Simulation summary

Y(OH)3 [R-3] by HSE06 -> calculated smallest direct band-gap energy Eg,dir 6.85 eV, calculated band-gap energy (incl. SOC) 6.71 eV
SrSc5In3 [P63/mcm, No. 193] by r²SCAN -> incompressibility 58 GPa
ZrOsAs [P-62m, No. 189] by r²SCAN -> V/N 16.5 A^3/atom
ScInAl2 [P4/mmm, No. 123] by r²SCAN -> Im ε_inter at ħω = 3 eV 16, Im ε_inter at ħω = 5 eV 9.9
Eu2TlIn3 [P3m1, No. 156] by r²SCAN -> Eu-projected spin moment magnitude from a calculation with spin-orbit coupling 6.86 μ_B, total spin moment (SOC included) 13.99 μB per formula unit
KCaCo2Cl8 [P-1, No. 2] by HSE06 -> calculated smallest direct band-gap energy Eg,dir 0.43 eV
BaAu2As2 [C2/m, No. 12] by r²SCAN -> R at λ = 450 nm 46 %, R at λ = 550 nm 48 %, R at λ = 633 nm 48 %, R at λ = 650 nm 49 %
FeTa2S6 [Cm, No. 8] by HSE06 -> calculated smallest direct band-gap energy Eg,dir 2.09 eV, calculated band-gap energy (incl. SOC) 1.79 eV, calculated minimum direct band gap with spin-orbit coupling 2.01 eV
Fe2Ni9Rh [P4/mmm, No. 123] by r²SCAN -> ωp 5.79 eV, RMS Fermi velocity 4.02 ×10⁵ m/s, interconnect figure of merit ρλ 8.52 ×10⁻¹⁶ Ω m², smallest intraband plasma frequency 5.64 eV, largest intraband plasma frequency 5.86 eV, resistivity × MFP along the best axis 7.91 ×10⁻¹⁶ Ω m²
MnZrF6 [R-3, No. 148] by r²SCAN+U -> modulus of the zirconium nuclear quadrupole coupling e²Qq/h 1.13 MHz, highest pure quadrupole resonance frequency of zirconium 0.339 MHz, F-site Vzz 5.81 ×10²¹ V/m², EFG asymmetry (F) 0.08
La2Pd4AgZn3 [P-4m2] by r²SCAN -> La-site Vzz 2.66 ×10²¹ V/m², EFG asymmetry (La) 0.12, modulus of the lanthanum nuclear quadrupole coupling e²Qq/h 13.3 MHz, highest pure quadrupole resonance frequency of lanthanum 2.84 MHz, Ag-site Vzz 0.55 ×10²¹ V/m², EFG asymmetry (Ag) 0.00
Mg3In [R-3m] by r²SCAN -> Im ε_inter at ħω = 0.5 eV 128, Im ε_inter at ħω = 0.75 eV 89, Im ε_inter at ħω = 1 eV 63, Im ε_inter at ħω = 1.25 eV 49, Im ε_inter at ħω = 1.5 eV 34, Im ε_inter at ħω = 2 eV 21
LaMgAgIn [F-43m, No. 216] by r²SCAN -> average Bader charge of La 1.29 e, average Bader charge of Mg 1.41 e, average Bader charge of Ag -1.21 e, average Bader charge of In -1.49 e
Sc2CoSi2 [C2/m] by r²SCAN -> dNN(Co–Si) 2.26 angstrom, dNN(Sc–Si) 2.72 angstrom
Cs2MgHf2Te6 [C2/m, No. 12] by r²SCAN+rVV10 -> band center ε_5p − E_VBM of occupied Te states -2.28 eV
Ba3Ge4 [Cmmm] by r²SCAN -> heat of formation -0.68 eV/atom